Calculations on (2,4-dimethylpentadienyl)(ethylcyclopentadienyl)ruthenium adsorbed on a full inhibitor layer of butylphosphonic acid (bound by BuPO3H2 + OH* → PC4H10O3* + H2O; 3.4 per nm²) on a-SiO₂ with a surface OH coverage of 4.1 per nm² (1.45 nm² slab cell, gas phase at 10 Pa) with transition-state theory on HSE06-D3(BJ)//r2SCAN+rVV10 (remark: not checked against measurements; one patch of a glass that a learned potential made; the slab has a lower form; with estimated vibrations) yield a log10 of the equilibrium fractional coverage by the intact molecule, ignoring reactions (250 °C) of -8.7.

With transition-state theory on rev-vdW-DF2//r2SCAN+rVV10, we obtain for tricarbonyl(2,3-dimethylbutadiene)ruthenium adsorbed on a full inhibitor layer of pyridine (bound by pyridine → pyridine*; 2.5 per nm²) on clean Ru(0001) surface (1.57 nm² slab cell, gas phase at 10 Pa) (remark: not checked against measurements; it binds more strongly between the inhibitors; with estimated vibrations) a log10 of the equilibrium fractional coverage by the intact molecule, ignoring reactions (250 °C) of -9.5.

Calculations on tetrakis(dimethylamido)hafnium adsorbed on a full inhibitor layer of bis(dimethylamino)dimethylsilane (bound by SiMe2(NMe2)2 + H* → SiC4H12N* + C2H7N; 1.8 per nm²) on amorphous Al2O3 with 7.2 OH per nm² (1.11 nm² cell, gas at 10 Pa) with transition-state theory on HSE06-D3(BJ)//r2SCAN+rVV10 (remark: not checked against measurements; one patch of a glass that a learned potential made; the slab has a lower form; with estimated vibrations) yield a log10 of the equilibrium fractional coverage by the intact molecule, ignoring reactions (250 °C) of -9.5.

With transition-state theory on rev-vdW-DF2//r2SCAN+rVV10, we obtain for (dimethylamino)dimethyl(3,3,3-trifluoropropyl)silane adsorbed on bare W(110) (1.13 nm² cell, gas at 10 Pa) (remark: this method missed its lab check on desorption) a log10 of the equilibrium fractional coverage by the intact molecule, ignoring reactions (250 °C) of -4.6.

With transition-state theory on HSE06-D3(BJ)//r2SCAN+rVV10, we obtain for H2 adsorbed on β-Si3N4(0001) with 6.0 OH and 6.0 NH per nm², carrying the product of O-H* + MoOF4 → O-MoOF3* + HF (1.50 nm² slab cell, gas phase at 10 Pa) (remark: not checked against measurements; the precursor's own reaction is doubtful; the slab has a lower form) a log10 of the equilibrium fractional coverage by the intact molecule, ignoring reactions (250 °C) of -7.9.

Calculations on (1-ethyl-1,4-cyclohexadiene)(ethylbenzene)ruthenium adsorbed on a full inhibitor layer of butanal (bound by butanal → C4H7O* + ½ H2; 5.6 per nm²), less one molecule per cell, on clean TiN(100) (1.78 nm² slab cell, gas phase at 10 Pa) with transition-state theory on r2SCAN+rVV10 (remark: not checked against measurements; with estimated vibrations) yield a log10 of the equilibrium fractional coverage by the intact molecule, ignoring reactions (250 °C) of -8.8.

Calculations on MoF6 adsorbed on a-TiO₂ with a surface OH coverage of 4.1 per nm² (1.46 nm² slab cell, gas phase at 10 Pa) with transition-state theory on ωB97M-V//r2SCAN+rVV10 (remark: not checked against measurements; one patch of a glass that a learned potential made) yield a log10 of the equilibrium fractional coverage by the intact molecule, ignoring reactions (250 °C) of -5.8.

With transition-state theory on r2SCAN+rVV10, we obtain for tetrakis(dimethylamido)hafnium adsorbed on a full inhibitor layer of pyridine (bound by pyridine → C5H4N* + ½ H2; 4.6 per nm²) on clean Mo(110) surface (1.54 nm² slab cell, gas phase at 10 Pa) (remark: not checked against measurements; with estimated vibrations) a log10 of the equilibrium fractional coverage by the intact molecule, ignoring reactions (250 °C) of -9.4.

Calculations on tetrakis(dimethylamido)hafnium adsorbed on a full inhibitor layer of hexanethiol (bound by HexSH + OH* → C6H13S* + H2O; 4.2 per nm²), less one molecule per cell, on amorphous HfO2 with 6.7 OH per nm² (1.19 nm² cell, gas at 10 Pa) with transition-state theory on ωB97M-V//r2SCAN+rVV10 (remark: not checked against measurements; one patch of a glass that a learned potential made; the reference layer relaxed to a lower form; with estimated vibrations) yield a log10 of the equilibrium fractional coverage by the intact molecule, ignoring reactions (250 °C) of -7.3.

Calculations on methoxo(methyl)bis(methylcyclopentadienyl)hafnium adsorbed on a full inhibitor layer of pyridine (bound by pyridine → C5H4N* + ½ H2; 4.7 per nm²), less one molecule per cell, on clean Cu(111) surface (1.48 nm² slab cell, gas phase at 10 Pa) with transition-state theory on rev-vdW-DF2//r2SCAN+rVV10 (remark: not checked against measurements; with estimated vibrations) yield a log10 of the equilibrium fractional coverage by the intact molecule, ignoring reactions (250 °C) of -7.8.